DFT results

Formula & Case & Theory & Remark & Result \\
\hline
bare Cu(111) & reaction [C4H3S]* + HfCp(NMe2)3 → NMe2* + [C4H3S]Hf(C5H5)(NMe2)2* (HfCp(NMe2)3 = (cyclopentadienyl)tris(dimethylamido)hafnium) at a full inhibitor layer of thiophene (bound by thiophene → C4H3S* + ½ H2; 4.7 per nm²), less one molecule per cell,, 1.48 nm² cell & rev-vdW-DF2//r²SCAN+rVV10 & not checked against measurements; from a constrained structure, not a true saddle & E$_{TS}$ relative to the separated reactants 2.00 eV; E$_a$ from the adsorbed state 2.62 eV \\
amorphous HfO$_2$ with 6.7 OH/nm² & reaction Hf(NMe2)4 → HfC8H24N4(H)* (in which the surface's O-H bond parts, with what it took from the surface in brackets; Hf(NMe2)4 = tetrakis(dimethylamido)hafnium) at a full inhibitor layer of imidazole (bound by imidazole + OH* → C3H3N2* + H2O; 3.3 per nm²), supercell area of 1.19 nm² & rev-vdW-DF2//r²SCAN+rVV10 & not checked against measurements; from a constrained structure, not a true saddle; one patch of a glass that a learned potential made; the true top may be higher & E$_{TS}$ relative to the separated reactants -0.92 eV \\
clean ruthenium (0001) surface & reaction [C2H3O2]* + CoCp2 → C5H5* + [C2H3O2]Co(C5H5)* (CoCp2 = bis(cyclopentadienyl)cobalt) at a full inhibitor layer of acetic acid (bound by AcOH → C2H3O2* + ½ H2; 7.6 per nm²), supercell area of 1.57 nm² & r²SCAN+rVV10 & not checked against measurements; from a constrained structure, not a true saddle & E$_{TS}$ relative to the separated reactants 4.41 eV; E$_a$ from the adsorbed state 4.78 eV \\
bare W(110) & reaction Ta(NMe2)5 → Ta(NMe2)4* + NMe2* (Ta(NMe2)5 = pentakis(dimethylamido)tantalum) at a full inhibitor layer of aniline (bound by aniline → C6H6N* + ½ H2; 2.7 per nm²), 1.48 nm² cell & optB88-vdW//r²SCAN+rVV10 & not checked against measurements & E$_{TS}$ relative to the separated reactants 1.62 eV; E$_a$ from the adsorbed state 2.84 eV; shift of the transition-state energy by the inhibitor, inhibited less uninhibited surface, each at its best site 3.57 eV \\
amorphous SiO$_2$ with 4.1 OH/nm² & reaction O-H* + Ru(tmm)(CO)3 → O-Ru(CO)3(tmm·H)* (Ru(tmm)(CO)3 = tricarbonyl(trimethylenemethane)ruthenium) at a full inhibitor layer of phenylphosphonic acid (bound by PhPO3H2 + OH* → PC6H6O3* + H2O; 3.4 per nm²), less one molecule per cell,, supercell area of 1.45 nm² & rev-vdW-DF2//r²SCAN+rVV10 & not checked against measurements; one patch of a glass that a learned potential made; the slab has a lower form & E$_{TS}$ relative to the separated reactants 0.95 eV; E$_a$ from the adsorbed state 1.69 eV; shift of the transition-state energy by the inhibitor, inhibited less uninhibited surface, each at its best site 0.72 eV; reaction energy from the separated reactants to the adsorbed products 0.35 eV \\
TiN(111), with a full layer of O in the places of the next N, and H on one O in three, carrying the product of O-H* + MoOF4 → O-MoOF3* + HF & reaction MoOF3* + H2 → MoHOF2* + HF, 0.93 nm² cell & rev-vdW-DF2//r²SCAN+rVV10 & not checked against measurements; the reference surface relaxed to a lower form & E$_{TS}$ relative to the separated reactants 1.18 eV; reaction energy from the separated reactants to the adsorbed products 0.90 eV; ΔE$_r$ for non-interacting reactants going to non-interacting products 1.12 eV; energy of desorption of the volatile product 0.21 eV \\